interstitial Ga near the interface of amorphous HfO2 on amorphous InGaZn4O7, 0.1 Å into the amorphous HfO2 from interface 2, bonded to 5 O at charge +3, bonded to 5 O at charge +1 / HSE06 (remark: one site in one model; one charge is only metastable; this method missed its lab check; includes rebonding) / 1D configuration coordinate offset ΔQ, charge states +3/+1 20.1 amu^½ Å
diamond (carbon), V$_\text{C}$-V$_\text{C}$ associate, net spin 1 μB at charge -1 and 0 μB at charge -2 / HISS (remark: the spin is unsure; may be a broken-symmetry spin state) / mass-weighted lattice relaxation ΔQ between the -1 and -2 charge states 0.35 amu^½ Å / maximum displacement of any atom between the q = -1 and q = -2 geometries 0.06 Å
monoclinic hafnium oxide [P2$_1$/c], V$_\text{O}$-N$_\text{O}$ associate, on the O site with 4 Hf neighbours at a mean 2.20 Å and the O site with 3 Hf neighbours at a mean 2.08 Å, net spin 1 μB at charge 0 and 0 μB at charge -1, in a metastable form at charge -1 / HSE06 / mass-weighted lattice relaxation ΔQ between the 0 and -1 charge states 3.29 amu^½ Å / maximum displacement of any atom between the q = 0 and q = -1 geometries 0.16 Å
HZO [Pc], Au$_\text{Hf}$ defect, net spin 0 μB at charge +1 and 1 μB at charge 0 / DD-r2SCAN / mass-weighted lattice relaxation ΔQ between the +1 and 0 charge states 4.39 amu^½ Å / maximum displacement of any atom between the q = +1 and q = 0 geometries 0.52 Å
bixbyite indium oxide, Au$_\text{In}$ defect, on the In site with 6 O neighbours at a mean 2.19 Å, net spin 1 μB at charge +1 and 0 μB at charge 0, in a metastable form at charge +1 / HSE06 (remark: one charge is never the lowest (negative U)) / mass-weighted lattice relaxation ΔQ between the +1 and 0 charge states 2.77 amu^½ Å / maximum displacement of any atom between the q = +1 and q = 0 geometries 0.27 Å
cubic yttrium oxide, Si$_\text{Y}$ defect, on the Y site with 6 O neighbours at a mean 2.28 Å, net spin 1 μB at charge 0 and 0 μB at charge -1, in a metastable form at charge -1 / HISS (remark: one charge is never the lowest (negative U)) / mass-weighted lattice relaxation ΔQ between the 0 and -1 charge states 2.48 amu^½ Å / maximum displacement of any atom between the q = 0 and q = -1 geometries 0.15 Å
H_i in the interface region of HfO$_2$ on In-terminated InP(001), 6.2 Å into the InP from interface 2, the lower cation-terminated (001) face of InP against HfO2, bonded to 1 P at charge +1, bonded to 1 In at charge -1 / HSE06 (remark: one site in one model; its depth differs with its charge; this method missed its lab check; includes rebonding) / 1D configuration coordinate offset ΔQ, charge states +1/-1 12.7 amu^½ Å
β-silicon nitride, C$_\text{Si}$-B$_\text{Si}$ associate, net spin 2 μB at charge +1 and 1 μB at charge 0, in a metastable form at charge +1 / HSE06 / mass-weighted lattice relaxation ΔQ between the +1 and 0 charge states 1.27 amu^½ Å / maximum displacement of any atom between the q = +1 and q = 0 geometries 0.16 Å